DFT results

Sc2InGaO6 (P-3m1), neutral Cu interstitial, 30-atom cell by HSE (remark: doubtful) → total spin magnetic moment of the cell 0.500 Bohr magnetons, largest local magnetic moment (spin contribution) 0.172 Bohr magnetons
PbAg$_2$O$_2$ (C2/c, No. 15), N-for-O substitution, 25% N by GGA-PBE (remark: doubtful: the moment doesn't fit the electron count, so bands are partly filled on this k-mesh) → total spin magnetic moment of the cell 0.707 Bohr magnetons, largest local magnetic moment (spin contribution) 0.238 Bohr magnetons